Simulation summary

compound	space group	method	calculated smallest direct band-gap energy Eg,dir [eV]
CuHfSnO5	P21, #4	r2SCAN+rVV10	1.13